Within LDA on r2SCAN+rVV10 geometries, a free-standing (110) slab of tetragonal (P42/nmc) ZrO2 with 8 cation layers (indices referred to a 3.6 × 3.6 × 5.2 Å cell, in-plane lattice parameters optimized, as-cut areas used, clean surfaces) (remark: not checked against measurements) is found to have an E_surf (mean of both faces) of 1.84 J/m², an E − E(bulk monoclinic P21/c) of 435.0 meV per cation, a ΔE_bulk of the parent phase relative to the m-phase (P21/c) of 54.7 meV per cation and a vacuum-level difference ΔE_vac between the two sides (absolute value) of 0.01 eV.

Within one-shot HSE06 on r2SCAN+rVV10 orbitals and geometries, an unsupported (101) nanosheet comprising 4 cationic layers of orthorhombic Pca21-Hf0.5Zr0.5O2 (1 O²⁻ per 74 Å² in excess on the positive surface with an equal deficit on the negative surface, 1×2 cell, Hf and Zr occupying alternate planes, polar along c) (remark: not checked against measurements; it may have no barrier to the lower form; only metastable) is found to have an E_surf (mean of both faces) of 1.67 J/m², an E − E(bulk monoclinic P21/c) of 1027.5 meV per cation, an energy change relative to the bare film per pair of surface charges added (negative = favorable) of -0.205 eV and an ionization potential change ΔI compared with the bare slab (bulk valence band top to vacuum level, both faces averaged) of 0.24 eV.

a freestanding (111)-oriented monoclinic HfO2 (P21/c) thin film with a thickness of 5 cation layers (biaxially strained by +3%, no adsorbates) was studied in r2SCAN on r2SCAN+rVV10 geometries (remark: not checked against measurements), where its E_surf (mean of both faces, relative to the equally strained crystal) equals 1.59 J/m², its ΔE vs. unstrained bulk m-phase (P21/c) equals 562.5 meV per cation, its energy of the equally strained parent crystal relative to the unstrained bulk monoclinic (P21/c) phase equals 50.8 meV per cation and its vacuum-level difference ΔE_vac between the two sides (absolute value) equals 0.00 eV.